Computed values

When gaseous V(SiMe3)Cl3⁺ (triplet, rearranged, cation of: trichloro(trimethylsilyl)vanadium) is calculated with ωB97X-D3(BJ), the V-Si distance is 3.086 Å and the shortest V-Cl distance is 2.129 Å.